First-principles data

HSE06 on r2SCAN geometries run on non-crystalline In2O3, In atom (bonded to 6 O; 3.02 Å from the defect) at interstitial H (charge -1; as H on metal; nearest metals In at 1.9 Å, In at 2.0 Å, In at 2.8 Å, In at 3.0 Å and In at 3.3 Å) (remark: such values missed their lab check, which had only other elements; a learned potential made the glass; usually not the lowest form at this charge) finished: ¹¹⁵In quadrupole coupling C_Q (eQV_zz/h) = -278 MHz
r2SCAN run on a-InGaZnO (In:Ga:Zn = 10:1:1), In atom (bonded to 6 O; 3.47 Å from the defect) at an O vacancy with one H 3.6 Å away (charge -1; as H on metal; the missing O was bonded to 3 In and 1 Zn; the metals nearest to the vacant site are In at 1.7 Å, In at 2.0 Å, In at 2.3 Å, In at 3.5 Å and In at 3.9 Å) (remark: such values missed their lab check, which had only other elements; a learned potential made the glass; it may ionize in a larger cell; metals trap two of the electrons, and in HSE06 such forms are almost never as stable as charge +1; the sign means little, as η is near 1) finished: ¹¹⁵In quadrupole coupling C_Q (eQV_zz/h) = 232 MHz, EFG asymmetry parameter η = 0.96
r2SCAN with semicore states run on amorphous In-Ga oxide (In:Ga = 1:2), In atom (bonded to 6 O at 2.11 to 2.37 Å), defect-free, quenched sample 7 (remark: such values missed their lab check, which had only other elements; a learned potential made the glass) finished: ¹¹⁵In quadrupole coupling C_Q (eQV_zz/h) = 288 MHz
LAK on r2SCAN geometries run on amorphous indium gallium oxide with an atomic In:Ga ratio of 2:1, In atom (bonded to 5 O at 2.04 to 2.21 Å), defect-free, quenched sample 6 (remark: such values missed their lab check, which had only other elements; a learned potential made the glass) finished: ¹¹⁵In quadrupole coupling C_Q (eQV_zz/h) = 232 MHz
HSE06 on r2SCAN geometries run on amorphous indium zinc oxide with an atomic In:Zn ratio of 5:1, In atom (bonded to 6 O; 3.40 Å from the defect) at interstitial H (charge -1; as H on metal; nearest metals In at 1.9 Å, In at 2.0 Å, In at 2.8 Å, Zn at 3.0 Å and In at 3.2 Å) (remark: such values missed their lab check, which had only other elements; a learned potential made the glass; usually not the lowest form at this charge; includes a lasting rearrangement of the glass; the sign means little, as η is near 1) finished: ¹¹⁵In quadrupole coupling C_Q (eQV_zz/h) = -209 MHz
r2SCAN run on amorphous indium zinc oxide with an atomic In:Zn ratio of 2:1, In atom (bonded to 5 O; 3.27 Å from the defect) at two interstitial H from a split H2 (charge 0; as one H on metal and a hydroxyl; the metals nearest to either H are Zn at 1.6 Å, Zn at 1.7 Å, In at 2.6 Å, Zn at 2.6 Å and In at 2.6 Å) (remark: such values missed their lab check, which had only other elements; a learned potential made the glass) finished: ¹¹⁵In quadrupole coupling C_Q (eQV_zz/h) = 301 MHz, EFG asymmetry parameter η = 0.54
LAK on r2SCAN geometries run on amorphous In-Ga oxide (In:Ga = 3:1), In atom (neighbours O at 2.06, 2.08, 2.10, 2.19 and 2.20 Å; nearest metal Ga at 3.24 Å; 2.18 Å from the defect) at an O vacancy (charge +2; the missing O was bonded to 4 In; nearest metals In at 2.2 Å, In at 2.4 Å, In at 2.7 Å, In at 2.7 Å and In at 3.3 Å) (remark: such values missed their lab check, which had only other elements; a learned potential made the glass; includes a lasting rearrangement of the glass) finished: ¹¹⁵In quadrupole coupling C_Q (eQV_zz/h) = 219 MHz, EFG asymmetry parameter η = 0.86
r2SCAN with semicore states run on amorphous indium zinc oxide with an atomic In:Zn ratio of 1:2, In atom (bonded to 6 O at 2.09 to 2.32 Å), defect-free, quenched sample 5 (remark: such values missed their lab check, which had only other elements; a learned potential made the glass) finished: ¹¹⁵In quadrupole coupling C_Q (eQV_zz/h) = -252 MHz
LAK on r2SCAN geometries run on a-InGaZnO (In:Ga:Zn = 2:3:1), In atom (bonded to 6 O at 2.09 to 2.30 Å), defect-free, quenched sample 6 (remark: such values missed their lab check, which had only other elements; a learned potential made the glass) finished: ¹¹⁵In quadrupole coupling C_Q (eQV_zz/h) = 119 MHz
HSE06 on r2SCAN geometries run on a-InGaZnO (In:Ga:Zn = 3:1:1), In atom (bonded to 5 O; 3.22 Å from the defect) at an O vacancy with one H 3.6 Å away (charge -1; as H on metal; the missing O was bonded to 2 In and 1 Zn; the metals nearest to the vacant site are In at 1.6 Å, In at 2.1 Å, In at 2.2 Å, Zn at 2.6 Å and Zn at 3.1 Å) (remark: such values missed their lab check, which had only other elements; a learned potential made the glass; it may ionize in a larger cell; metals trap two of the electrons, and in HSE06 such forms are almost never as stable as charge +1) finished: ¹¹⁵In quadrupole coupling C_Q (eQV_zz/h) = -336 MHz
r2SCAN run on a-InGaZnO (In:Ga:Zn = 3:1:2), In atom (bonded to 5 O; 2.50 Å from the defect) at an O vacancy (charge +2; the missing O was bonded to 3 In; nearest metals In at 2.5 Å, In at 2.6 Å, In at 3.0 Å, Zn at 3.2 Å and Zn at 3.4 Å) (remark: such values missed their lab check, which had only other elements; a learned potential made the glass) finished: ¹¹⁵In quadrupole coupling C_Q (eQV_zz/h) = 400 MHz, EFG asymmetry parameter η = 0.18
HSE06 on r2SCAN geometries run on amorphous In-Ga-Zn oxide (In:Ga:Zn = 3:2:1), In atom (bonded to 5 O; 3.79 Å from the defect) at interstitial H (charge -1; as H on metal; nearest metals In at 1.9 Å, In at 1.9 Å, Zn at 2.3 Å, In at 2.7 Å and Ga at 3.3 Å) (remark: such values missed their lab check, which had only other elements; a learned potential made the glass; usually not the lowest form at this charge) finished: ¹¹⁵In quadrupole coupling C_Q (eQV_zz/h) = -263 MHz